We ran r2SCAN on a neutral vacancy on the Ti sublattice (site 2 of 2) in ordered Ti$_{2}$Ga$_{0.5}$Al$_{0.5}$N (space group P$\bar{6}$m2, #187) (32-atom cell) and found that its mean radial displacement of the defect's first coordination shell (positive outward) is 0.075 Å and its maximum change in position of a host atom is 0.083 Å.

We ran HSE06 on a neutral vacancy on the S sublattice in FeCsS$_{2}$O$_{8}$ (space group P$\bar{3}$, #147) (36-atom cell) (remark: not the ground state) and found that its mean radial displacement of the defect's first coordination shell (positive outward) is -0.229 Å and its maximum change in position of a host atom is 1.419 Å.

We ran r2SCAN on a neutral P antisite on the Ga site (site 1 of 2) in GaBP$_{2}$ (space group P3m1, #156) (32-atom cell) and found that its mean radial displacement of the defect's first coordination shell (positive outward) is 0.055 Å and its maximum change in position of a host atom is 0.166 Å.

When a neutral Pt vacancy (site 1 of 2) in TaPt3Se8 (space group P-3m1) (36-atom cell) is calculated with r2SCAN+D3(BJ), the mean radial displacement of the defect's first coordination shell (positive outward) is 0.084 Å and the maximum change in position of a host atom is 0.239 Å.

We ran r2SCAN on a neutral vacancy on the Au sublattice (next to 10 Au) in CuAu$_{11}$Sr (space group P$\bar{1}$, #2) (26-atom cell) and found that its mean radial displacement of the defect's first coordination shell (positive outward) is -0.117 Å and its maximum change in position of a host atom is 0.230 Å.

We ran r2SCAN on a neutral As antisite on the Ga site (next to 4 Sb) in Ga$_{2}$InAsSb$_{2}$ (space group P3m1, #156) (24-atom cell) and found that its mean radial displacement of the defect's first coordination shell (positive outward) is 0.110 Å and its maximum change in position of a host atom is 0.155 Å.

We ran PBEsol on a neutral Mn-on-Ir antisite (13-fold site) in Ti5MnIr6 (space group Immm) (24-atom cell) and found that its mean radial displacement of the defect's first coordination shell (positive outward) is -0.037 Å and its maximum change in position of a host atom is 0.091 Å.

We ran PBEsol on a neutral vacancy on the Ce sublattice in InCe$_{2}$Ge$_{2}$ (space group P4/mbm, #127) (30-atom cell) and found that its mean radial displacement of the defect's first coordination shell (positive outward) is -0.027 Å and its maximum change in position of a host atom is 0.089 Å.

When a neutral Cr vacancy in Cr2Ir9Ni (space group P4/mmm) (48-atom cell) is calculated with r2SCAN (remark: doubtful), the mean radial displacement of the defect's first coordination shell (positive outward) is -0.011 Å and the maximum change in position of a host atom is 0.046 Å.

When a neutral Y antisite on the Ga site (site 2 of 2) in GaSc$_{2}$YN$_{4}$ (space group R3m, #160) (48-atom cell) is calculated with HSE06, the mean radial displacement of the defect's first coordination shell (positive outward) is 0.122 Å and the maximum change in position of a host atom is 0.134 Å.

When a neutral vacancy on the Al sublattice (site 1 of 3) in Al$_{8}$AgY$_{2}$ (space group P4/mmm, #123) (33-atom cell) is calculated with r2SCAN, the mean radial displacement of the defect's first coordination shell (positive outward) is 0.001 Å and the maximum change in position of a host atom is 0.095 Å.

We ran PBEsol on a neutral Co-on-Ir antisite in IrCo3Al4 (space group P4/mmm) (32-atom cell) and found that its mean radial displacement of the defect's first coordination shell (positive outward) is -0.052 Å and its maximum change in position of a host atom is 0.052 Å.

When a neutral vacancy on the Mo sublattice (site 2 of 3) in Mo$_{3}$TiTe$_{8}$ (space group Pmm2, #25) (24-atom cell) is calculated with r2SCAN+rVV10, the mean radial displacement of the defect's first coordination shell (positive outward) is -0.042 Å and the maximum change in position of a host atom is 0.081 Å.

We ran r2SCAN on a neutral vacancy on the Fr sublattice in WLiFrO$_{4}$ (space group I$\bar{4}$, #82) (28-atom cell) and found that its mean radial displacement of the defect's first coordination shell (positive outward) is 0.017 Å and its maximum change in position of a host atom is 0.176 Å.

When a neutral vacancy on the W sublattice in WTaO$_{4}$ (space group Cm, #8) (36-atom cell) is calculated with r2SCAN+D3(BJ), the mean radial displacement of the defect's first coordination shell (positive outward) is 0.286 Å and the maximum change in position of a host atom is 0.369 Å.

When a neutral Si antisite on the Fe site in Fe$_{8}$Mn$_{3}$Si$_{5}$ (space group Pm$\bar{3}$m, #221) (32-atom cell) is calculated with r2SCAN (remark: doubtful), the mean radial displacement of the defect's first coordination shell (positive outward) is 0.012 Å and the maximum change in position of a host atom is 0.178 Å.

When a neutral vacancy on the Pd sublattice in CuPdBa$_{2}$P$_{2}$ (space group P$\bar{6}$m2, #187) (24-atom cell) is calculated with r2SCAN, the mean radial displacement of the defect's first coordination shell (positive outward) is 0.155 Å and the maximum change in position of a host atom is 0.155 Å.

When a neutral Te antisite on the I site in ScTeI (space group P3m1, #156) (27-atom cell) is calculated with r2SCAN+D3(BJ), the mean radial displacement of the defect's first coordination shell (positive outward) is -0.093 Å and the maximum change in position of a host atom is 0.094 Å.

When a neutral Ga antisite on the Mg site in GaCu$_{2}$Y$_{3}$Mg$_{3}$ (space group P31m, #157) (27-atom cell) is calculated with r2SCAN, the mean radial displacement of the defect's first coordination shell (positive outward) is -0.040 Å and the maximum change in position of a host atom is 0.107 Å.

We ran r2SCAN on a neutral vacancy on the Ba sublattice (next to 4 Au and 8 Zn) in Zn$_{3}$AuBa$_{2}$ (space group Fmmm, #69) (36-atom cell) and found that its mean radial displacement of the defect's first coordination shell (positive outward) is -0.028 Å and its maximum change in position of a host atom is 0.077 Å.

We ran r2SCAN on a neutral vacancy on the Ge sublattice (site 3 of 6) in SnGe$_{6}$STe$_{6}$ (space group Cm, #8) (42-atom cell) and found that its mean radial displacement of the defect's first coordination shell (positive outward) is 0.028 Å and its maximum change in position of a host atom is 0.212 Å.

We ran r2SCAN on a neutral Fe vacancy (next to 2 Fe, 8 Ni and 2 Pt) in Fe3PtNi4 (space group I4/mmm) (32-atom cell) and found that its mean radial displacement of the defect's first coordination shell (positive outward) is -0.027 Å and its maximum change in position of a host atom is 0.144 Å.

When a neutral Ir vacancy (next to 4 Ir and 6 Zn) in SrIr5Zn7 (space group C2) (26-atom cell) is calculated with r2SCAN, the mean radial displacement of the defect's first coordination shell (positive outward) is 0.010 Å and the maximum change in position of a host atom is 0.186 Å.

When a neutral vacancy on the Sn sublattice (site 6 of 8) in Sn$_{8}$Cu$_{5}$Au$_{3}$ (space group P3m1, #156) (48-atom cell) is calculated with r2SCAN, the mean radial displacement of the defect's first coordination shell (positive outward) is -0.022 Å and the maximum change in position of a host atom is 0.100 Å.

When a neutral Yb antisite on the K site in YbK$_{2}$CsP$_{2}$O$_{8}$ (space group P$\bar{3}$m1, #164) (28-atom cell) is calculated with PBEsol, the mean radial displacement of the defect's first coordination shell (positive outward) is -0.066 Å and the maximum change in position of a host atom is 1.119 Å.

When a neutral vacancy on the O sublattice (3-fold site) in beta-FeLiPO$_{4}$ (28-atom cell) is calculated with r2SCAN (remark: doubtful: a label or description may not fit the structure that was computed), the mean radial displacement of the defect's first coordination shell (positive outward) is -0.207 Å.

We ran r2SCAN on a neutral Al vacancy (site 6 of 6) in Al6P2As3Sb (space group Pmm2) (24-atom cell) and found that its mean radial displacement of the defect's first coordination shell (positive outward) is -0.322 Å and its maximum change in position of a host atom is 0.487 Å.

When a neutral vacancy on the Al sublattice in AlV$_{7}$ (space group Cmmm, #65) (32-atom cell) is calculated with r2SCAN (remark: doubtful: the result may have an error that comes from the set-up or the analysis), the mean radial displacement of the defect's first coordination shell (positive outward) is -0.072 Å.

When a neutral Au vacancy in V5Au (space group Cmmm) (24-atom cell) is calculated with r2SCAN, the mean radial displacement of the defect's first coordination shell (positive outward) is -0.075 Å and the maximum change in position of a host atom is 0.209 Å.

We ran r2SCAN on a neutral vacancy on the Si sublattice (9-fold site) in Ni$_{6}$HfSi$_{4}$ (space group P$\bar{6}$m2, #187) (33-atom cell) and found that its mean radial displacement of the defect's first coordination shell (positive outward) is -0.043 Å and its maximum change in position of a host atom is 0.067 Å.

When a neutral Cr-on-Ni antisite in BaCrNiAs2 (space group I-4m2) (25-atom cell) is calculated with r2SCAN (remark: doubtful), the mean radial displacement of the defect's first coordination shell (positive outward) is 0.066 Å and the maximum change in position of a host atom is 0.068 Å.

When a neutral vacancy on the Ta sublattice (next to 5 Si, 6 Ta and 4 V) in V$_{5}$Ta$_{5}$Si$_{6}$ (space group Amm2, #38) (32-atom cell) is calculated with r2SCAN, the mean radial displacement of the defect's first coordination shell (positive outward) is -0.020 Å and the maximum change in position of a host atom is 0.227 Å.